DFT results

DFT (r2SCAN) run on TaCo3 (P63/mmc) finished: largest site-resolved magnetic moment = 1.10 Bohr magnetons, saturation magnetisation μ_0M_s = 0.00 T, absolute spin polarisation at the Fermi level = 0.0 %, energetic preference for ferromagnetism over the lowest-lying alternative ordering = -5 meV per magnetic atom
r2SCAN+rVV10 run on Ba(OH)₂·H₂O (Pm) finished: calculated direct band gap = 5.61 eV
DFT (r2SCAN) run on Li₂VCoAs₂ (P4̄m2) finished: density ρ = 4.83 g/cm³, energy relative to competing phases = 24 meV/atom, cohesive energy = 3.65 eV atom⁻¹, density of states at the Fermi level = 0.30 per eV per atom
DFT (PBEsol) run on Rh₂TiAl (Fm3̄m) finished: magnetic moment per atom = 0.00 μB per atom